| formula | symmetry | theory | atomic volume [Å^3/atom] |
|---|---|---|---|
| Al2ZnMg2 | P4/mbm | r²SCAN | 19.1 |